A Vac_Cu center in trigonal InScCu2O4 (space group P-3m1) was studied in r2SCAN with HSE06 band edges, where its transition level above valence band (0/-1) equals 0.05 eV and its transition level below conduction band (0/-1) equals 2.06 eV.